Task: estimate the PET-OMat-S (machine-learned potential) result for BaSr2Nb3O9 (P4/mmm, No. 123) (+0.8% (110) biaxial strain).
Answer: strain energy per atom 1.413 meV atom⁻¹ and average in-plane stress (σxx + σyy)/2 (tensile > 0) 2.055 GPa

Task: estimate the r²SCAN result for PbSnSeTe (P4/mmm) (+3% uniaxial strain along [100]).
Answer: strain energy per atom 4.645 meV atom⁻¹ and uniaxial stress (tension positive) 1.627 GPa

Task: estimate the rigid-ion Morse (force field) result for ordered Sn0.5Si0.5O2 (I4_1md, No. 109) (-1.2% (001) biaxial strain).
Answer: strain energy per atom 3.753 meV atom⁻¹ and average in-plane stress (σxx + σyy)/2 (tensile > 0) -4.976 GPa

Task: estimate the GFN1-xTB (tight binding) result for Ti6CN5 (C2/m) (+1.5% biaxial strain in the (001) plane).
Answer: strain energy per atom 5.919 meV atom⁻¹ and average in-plane stress (σxx + σyy)/2 (tensile > 0) 5.727 GPa

Task: estimate the r²SCAN+rVV10 result for PbSiGe2 (P3m1, No. 156) (+2.4% shear deformation between [11-20] and [1-100]) (remark: doubtful: it includes the strain energy of another functional's geometry).
Answer: strain energy per atom 1.616 meV atom⁻¹

Task: estimate the Stillinger-Weber (force field) result for a 2D sheet of MoSSe (ΔL/L0 = +1.6% along the in-plane direction orthogonal to a shortest lattice vector, other dimensions clamped).
Answer: strain energy per atom 2.399 meV atom⁻¹ and 2D uniaxial stress σ (positive in tension) 1.583 N/m

Q: What does PET-MAD-S 1.6 (machine-learned potential) give for Nb5N6 (P6_3/mcm, No. 193) (+2% (11-20) biaxial strain)?
A: The strain energy per atom is 13.81 meV atom⁻¹ and the average in-plane stress (σxx + σyy)/2 (tensile > 0) is 9.720 GPa.

Q: What does WC give for SnGe3Se4 (C2/m) (+1% biaxial strain in the (001) plane)?
A: The strain energy per atom is 1.681 meV atom⁻¹ and the average in-plane stress (σxx + σyy)/2 (tensile > 0) is 1.141 GPa.

Q: What does MACE-MPA-0 (machine-learned potential) give for CrCTe (Pmn2_1, No. 31) (under biaxial strain of +2% in the (010) plane, other dimensions fixed) (remark: doubtful: it relaxed to a cell whose proportions differ from the given one's by over 8%)?
A: The strain energy per atom is 7.153 meV atom⁻¹ and the average in-plane stress (σxx + σyy)/2 (tensile > 0) is 3.562 GPa.

Q: What does PBE give for a sheet of GeS (+0.75% uniaxial strain along a shortest lattice vector)?
A: The strain energy per atom is 0.095 meV atom⁻¹ and the 2D uniaxial stress σ (positive in tension) is 0.123 N/m.

Q: What does SevenNet-l3i5 (machine-learned potential) give for ilmenite-type manganese metastannate (R-3, No. 148) (under biaxial strain of -2.25% in the (0001) plane, other dimensions fixed)?
A: The strain energy per atom is 16.00 meV atom⁻¹ and the average in-plane stress (σxx + σyy)/2 (tensile > 0) is -9.573 GPa.

Task: estimate the PBEsol result for wurtzite SiGe (P63mc) (+2.4% uniaxial strain along [11-20]).
Answer: strain energy per atom 5.531 meV atom⁻¹ and uniaxial stress (tension positive) 3.368 GPa

Q: What does PBEsol give for ordered Ga0.75Al0.25N (Pm, No. 6) (+4.5% shear deformation between [010] and [001])?
A: The strain energy per atom is 7.839 meV atom⁻¹ and the τ_shear is 5.006 GPa.

Q: What does MS2 give for half-Heusler LiMgAs (-0.75% uniaxial strain parallel to [001])?
A: The strain energy per atom is 0.320 meV atom⁻¹ and the uniaxial stress (tension positive) is -0.678 GPa.

Q: What does PET-MAD-S 1.6 (machine-learned potential) give for InGaAl2N4 (Pm, No. 6) (under biaxial strain of +2.4% in the (010) plane, other dimensions fixed)?
A: The strain energy per atom is 18.67 meV atom⁻¹ and the average in-plane stress (σxx + σyy)/2 (tensile > 0) is 10.02 GPa.

Task: estimate the PET-OMat-S (machine-learned potential) result for TaWMo (Fmm2, No. 42) (-1.5% uniaxial strain parallel to [100]).
Answer: strain energy per atom 3.479 meV atom⁻¹ and uniaxial stress (tension positive) -4.490 GPa

Q: What does PET-OMAD-S (machine-learned potential) give for ordered InAs0.5P0.5 (P-4m2, No. 115) (under biaxial strain of +2.4% in the (001) plane, other dimensions fixed)?
A: The strain energy per atom is 11.81 meV atom⁻¹ and the average in-plane stress (σxx + σyy)/2 (tensile > 0) is 2.795 GPa.

Task: estimate the LDA result for LaAsTe3 (P2_1/m, No. 11) (-1.5% uniaxial strain parallel to [100]).
Answer: strain energy per atom 2.346 meV atom⁻¹ and uniaxial stress (tension positive) -1.745 GPa

Task: estimate the PET-OMAD-S (machine-learned potential) result for SnGe (Fmmm) (+2.25% shear strain between [010] and [100]).
Answer: strain energy per atom 0.895 meV atom⁻¹ and τ_shear 0.560 GPa

Task: estimate the PBEsol result for ReMoO6 (P4/mmm) (+2.4% biaxial strain in the (001) plane, other dimensions held) (remark: doubtful).
Answer: strain energy per atom 29.05 meV atom⁻¹

Task: estimate the PET-OMat-S (machine-learned potential) result for RuNiCu2 (Cm) (+2% biaxial strain in the (100) plane, other dimensions held).
Answer: strain energy per atom 12.39 meV atom⁻¹ and average in-plane stress (σxx + σyy)/2 (tensile > 0) 7.578 GPa

Task: estimate the PET-MAD-S 1.6+D3(BJ) (machine-learned potential) result for NbP (I41md) (-1.5% biaxial strain in the (100) plane).
Answer: strain energy per atom 6.471 meV atom⁻¹ and average in-plane stress (σxx + σyy)/2 (tensile > 0) -4.484 GPa

Task: estimate the PET-MAD-S 1.6 (machine-learned potential) result for W2MoN3 (P3m1, No. 156) (under biaxial strain of +2% in the (0001) plane, other dimensions fixed).
Answer: strain energy per atom 13.63 meV atom⁻¹ and average in-plane stress (σxx + σyy)/2 (tensile > 0) 9.139 GPa

Q: What does PET-OMAD-S (machine-learned potential) give for Au5Ag2 (R-3m) (-1.5% biaxial strain in the (0001) plane)?
A: The strain energy per atom is 4.565 meV atom⁻¹ and the average in-plane stress (σxx + σyy)/2 (tensile > 0) is -3.086 GPa.